Computed values

aqueous Si–C bond cleavage by H2O, assisted by NH3, in the low-k organosilicate model cluster Si(OSiH3)(OH)2-CH3, 3 further explicit waters, etchant at 1 mol/L, associative path | LC-ωPBE-D3(BJ)/SMD//B3LYP-D4 (remark: this method missed its lab check) | Gibbs energy of the reactant complex relative to the separated reactants (25 °C): 16.6 kJ/mol | Gibbs energy of the first transition state relative to the separated reactants (Si-O forms and H transfer, 25 °C): 60.3 kJ/mol | Gibbs energy of the intermediate relative to the separated reactants (adduct, 25 °C): 62.0 kJ/mol | Gibbs energy of the second transition state relative to the separated reactants (Si-C breaks and H transfer, 25 °C): 159.4 kJ/mol | Gibbs energy of the product complex relative to the separated reactants (25 °C): -74.9 kJ/mol
gas-phase oxidative addition Ru(acac)2(CO) + CH3OH → RuH(CH3O)(acac)2(CO), acac: acetylacetonate | ωB97X-D3(BJ) (remark: a species has a lower, rearranged form) | O-H distance (broken bond, in the product): 3.45 Å | O-H Mayer bond order (broken bond, in the product): 0.04 | Ru-O distance (new bond in the product): 1.92 Å | Ru-O Mayer bond order (new bond in the product): 0.83 | Ru-H distance (new bond in the product): 1.64 Å | Ru-H Mayer bond order (new bond in the product): 0.56
gas-phase reaction In(CH3)2I + HI → In(CH3)I2 + CH4 | ωB97X-D3(BJ) | In-C distance (reacting bond in the first reactant): 2.13 Å | In-C Mayer bond order (reacting bond in the first reactant): 1.06 | Hirshfeld charge on the In in the first reactant: 0.56 e | H-I distance (reacting bond in the second reactant): 1.61 Å | H-I Mayer bond order (reacting bond in the second reactant): 0.99
non-crystalline In-Ga oxide of metal composition In:Ga = 3:1, In atom (bonded to 6 O; to 5 O without the defect; 3.68 Å from the defect) at interstitial H (charge -1; as H on metal; nearest metals In at 1.9 Å, In at 1.9 Å, In at 2.4 Å, In at 3.1 Å and In at 3.2 Å) | LAK on r2SCAN geometries (remark: such values missed their lab check, which had only other elements; a learned potential made the glass; usually not the lowest form at this charge) | quadrupole coupling C_Q of ¹¹⁵In: 130 MHz
lone Mn adatom on 3% biaxially compressed Au(111) | r2SCAN+rVV10 (remark: this method missed its lab check on metal adatoms; the adatom is metastable, as it's lower once it enters or rearranges the surface) | adsorption energy from the free atom (negative if bound): -2.967 eV
aminated (001) surface of monoclinic HfO2 with 3.8 bridging NH2 and 3.8 bridging OH groups per nm², F atom (bonded to B, and to Hf of the surface) of intact adsorbed BF3, coverage 0.95 per nm² | HSE06 ΔSCF on r2SCAN+rVV10 geometries (remark: its lab check passed, but had no case like this; the surface is metastable, as it has a lower form) | core-level F 1s binding energy (from the vacuum level of the adsorbate-free surface, calibrated to one measured line): 690.39 eV
uncovered Ta(110) surface, reaction CoCp(CO)2 → Co(C5H5)(CO)* + CO* (dissociative adsorption), 1.23 nm² cell | r2SCAN+rVV10 (remark: a structure isn't fully relaxed) | zero-point correction to the activation barrier (from the adsorbed state): -0.02 eV | zero-point correction to the transition-state energy (relative to the separated reactants): -0.07 eV
α-aluminium oxide, point defect Pd(Al), charge -1, spin 1, about C3 symmetry, nucleus: Al with 6 O at 1.79 to 2.01 Å, 3.22 Å from the atom with the most spin, mean of 3 alike | r2SCAN on HSE06 geometries | quadrupole coupling eQVzz/h of ²⁷Al: -4.83 MHz | net spin on the atom (in its Voronoi cell): 0.001 electrons
3C-carborundum [F-43m, no. 216], point defect Mg(Si), 3C polytype, charge 0, spin 1, about C3v symmetry, nucleus: Mg with 4 C at 2.04 to 2.14 Å, part of the defect, 2.13 Å from the atom with the most spin | HSE06 (remark: the isotropic part lacks core polarization) | principal ²⁵Mg hyperfine value (smallest in size): 8.63 MHz | principal ²⁵Mg hyperfine value (middle in size): 8.63 MHz | principal ²⁵Mg hyperfine value (largest in size): 14.3 MHz
bilayer of GaSe-type GaInS2 (S-Ga-In-S from the bottom) sliding from AbbA BaaB to AbbA CbbC stacking, sites lettered from the bottom, anions in capitals | rev-vdW-DF2 (remark: not checked against measurements; this method probably binds layers somewhat too strongly) | interlayer binding energy (in AbbA CbbC stacking): 15.79 meV/Å² | sliding barrier (out of AbbA CbbC stacking): 15.99 meV per unit cell | sliding barrier per area (out of AbbA CbbC stacking): 1.324 meV/Å² | sliding barrier (out of AbbA BaaB stacking): 14.38 meV per unit cell
gaseous AlMe2(NC4H8), name: dimethyl(pyrrolidino)aluminium | ωB97M-V//ωB97X-D3(BJ) | vertical ionization energy: 8.05 eV
non-crystalline Ga-Zn oxide of metal composition Ga:Zn = 2:1, O atom (bonded to 3 Ga; 3.28 Å from the defect) at interstitial H (charge -1; as a hydroxyl; nearest metals Zn at 2.4 Å, Ga at 2.4 Å, Ga at 2.4 Å, Zn at 2.5 Å and Ga at 2.6 Å) | HSE06 on r2SCAN geometries (remark: such values missed their lab check; a learned potential made the glass; metals trap two of the electrons; includes a lasting rearrangement of the glass) | quadrupole coupling C_Q of ¹⁷O: 5.70 MHz
amorphous mixed oxide of indium, gallium and zinc in the atomic proportions 3:1:1, O atom (bonded to 3 In and 1 Zn at 1.97 to 2.22 Å), defect-free, quenched sample 8 | r2SCAN (remark: such values missed their lab check; a learned potential made the glass) | quadrupole coupling C_Q of ¹⁷O: 0.90 MHz | field-gradient asymmetry η: 0.53
titanium mononitride [Fm-3m, no. 225], ordered alloy formed by replacing 1 out of every 8 Ti atoms with Si, neutral Ti7SiN8 cell of symmetry Fm-3m | r2SCAN | mean lattice constant a (of the host's cell): 4.201 Å
baddeleyite (zirconium oxide), point defect As(O), threefold O site, charge +5, As relaxed off the site, like an interstitial beside a vacancy | r2SCAN | distance from As to O (the 4th nearest O among the neighbors of As and of its starting site): 1.98 Å | stretching force constant between As and O (the 4th nearest O among the neighbors of As and of its starting site): 1.5 eV/Å² | distance from As to Zr (the nearest Zr among the neighbors of As and of its starting site): 2.64 Å | stretching force constant between As and Zr (the nearest Zr among the neighbors of As and of its starting site): 11.1 eV/Å² | distance from As to O (the 5th nearest O among the neighbors of As and of its starting site): 2.98 Å | stretching force constant between As and O (the 5th nearest O among the neighbors of As and of its starting site): 0.1 eV/Å²
formation of RhH2Br(CO)3 from RhH(CO)3 and HBr by gas-phase oxidative addition | r2SCAN-D4//ωB97X-D3(BJ) (remark: the same calculation in ωB97M-V missed its lab check on activation energies) | activation enthalpy at 298 K (from separated reactants, singlet path): -4.4 kJ/mol
amorphous GeSe, reaction Ge-Ge + H2S → Ge-SH + H-Ge of one molecule with one Ge-Ge bond, at one 2.59 Å bond picked for a low transition state, with the attacked Ge bonded to 3 Se and 1 Ge, and the leaving Ge to 2 Se and 2 Ge at angles of 95°, 100° and 168° to the bond | r2SCAN+rVV10 (remark: a learned potential made the glass; other bonds change too) | zero-point correction to the reaction energy (from the free gas and the empty glass): 0.04 eV
rutile germanium oxide [P42/mnm, no. 136], Si(Ge)–As(Ge) pair, charge 0, spin 1/2, about C2v symmetry, nucleus: As with 6 O at 1.94 to 1.95 Å, part of the defect and with the most spin | r2SCAN on HSE06 geometries (remark: this charge is never the stable one) | quadrupole coupling eQVzz/h of ⁷⁵As: -21.3 MHz | net spin on the atom (in its Voronoi cell): 0.269 electrons
a single P adatom on monolayer MoTe2 | r2SCAN+rVV10 | distance to the nearest Te atom (at the easiest hop's saddle): 2.51 Å | height above the clean surface's outermost atom (at the easiest hop's saddle): 1.88 Å | Bader charge (at the easiest hop's saddle): -0.26 e | magnitude of its Hirshfeld spin moment (at the easiest hop's saddle): 0.27 μB
F on O's site in amorphous Ga-Zn oxide (Ga:Zn = 5:1), at an O site originally bonded to Ga at 1.84 Å, Ga at 1.88 Å, Ga at 1.90 Å, Fermi level at the conduction band minimum, against ½F2 and ½O2 | DD-PBE0 (remark: a learned potential made the glass; not checked against measurements; one site in one model; includes a lasting rearrangement of the glass) | formation energy (charge -1): -0.20 eV
ZnS in the cubic F-43m structure with 1.56% of the S atoms replaced by Br (4.0×10²⁰ cm⁻³), periodic array of neutral dopants, at the undoped r2SCAN lattice, no spin-orbit coupling | LAK on r2SCAN geometries (remark: not checked against measurements) | Fermi level above the conduction band edge: 0.672 eV
amorphous In-Ga-Zn oxide (In:Ga:Zn = 1:3:2), 10 O atoms (those within 4 Å of the defect) at an O vacancy (charge 0; the missing O was bonded to 2 In and 2 Zn; nearest metals Zn at 1.4 Å, In at 1.8 Å, Zn at 2.3 Å, In at 3.1 Å and Zn at 3.2 Å) | r2SCAN (remark: not checked against measurements; a learned potential made the glass) | mean initial-state O 1s binding-energy shift (relative to the same atoms without the defect): 0.07 eV
non-crystalline In-Ga oxide of metal composition In:Ga = 2:1, O atom (bonded to 3 Ga; 2.66 Å from the defect) at an O vacancy holding two H (charge +2; as one H on metal and a hydroxyl; the missing O was bonded to 2 In and 2 Ga; nearest metals Ga at 1.8 Å, Ga at 1.9 Å, In at 2.7 Å, In at 3.2 Å and Ga at 3.5 Å) | r2SCAN (remark: such values missed their lab check; a learned potential made the glass; includes a lasting rearrangement of the glass) | quadrupole coupling C_Q of ¹⁷O: 5.39 MHz | field-gradient asymmetry η: 0.21
NiF2 (110) surface, top Ni atom (originally bonded to 5 F) carrying 2 NH3, 1.20 nm² cell | r2SCAN+rVV10 | Bader charge of the Ni atom: 1.37 e | total Bader charge of the ligands: 0.28 e | outward displacement of the Ni atom: 0.99 Å | length of the Ni atom's shortest bond to the surface: 2.04 Å | number of the Ni atom's remaining bonds to the surface: 4